{"formula": "rutile-phase TiO₂", "case": "(101) film at -1% biaxial strain, space group P21/c, the ideal rutile cell's axes, single domain at 0 K and fixed strain", "xc": "r2SCAN+rVV10 with PBEsol's Born charges and ε∞", "remark": "this method missed its lab check; functionals disagree over twofold along one direction; undoped rutile TiO2 comes out much too soft", "average total (electronic + ionic) dielectric constant": 237, "static dielectric constant perpendicular to the film": 325, "zero-frequency relative permittivity along a": 210, "static dielectric constant along b": 193, "static dielectric tensor component ε_cc": 307}
{"formula": "gas-phase reaction InCl2(OPh) → InCl2 + OPh", "xc": "a collision-limit estimate on ωB97M-V//PBE0-D3(BJ)", "remark": "not checked against measurements", "maximum possible log10 k∞ at 200 °C, k∞ in s⁻¹": -5.2, "maximum possible log10 k∞ at 300 °C, k∞ in s⁻¹": -0.9, "maximum possible log10 k∞ at 400 °C, k∞ in s⁻¹": 2.1}
{"formula": "interstitial O in amorphous In-Ga-Zn oxide (In:Ga:Zn = 2:3:1)", "case": "at a site where it rests at charge 0 as a peroxide ion, with O bonded to In at 2.12 Å, In at 2.19 Å, and O bonded to Ga at 2.00 Å, Ga at 2.03 Å, Fermi level at the conduction band minimum, against ½O2", "xc": "HSE06", "remark": "a learned potential made the glass; not checked against measurements, and a related check on crystals missed; one site in one model", "formation energy at charge 0 [eV]": 1.12, "formation energy at charge -2 [eV]": -1.28}
{"formula": "free-standing (011) slab of monoclinic (P21/c) Hf₀.₅Zr₀.₅O₂ with 8 cation layers", "case": "Hf/Zr alternating plane by plane, lateral cell relaxed, areas of the unrelaxed cut, unpassivated", "xc": "one-shot HSE06 on r2SCAN+rVV10 orbitals and geometries", "remark": "not checked against measurements; the k-mesh can miss a band edge", "ionisation potential averaged over the two faces [eV]": 7.16, "electron affinity averaged over both surfaces [eV]": 1.69, "calculated band gap E_g (counting any surface states) [eV]": 5.47}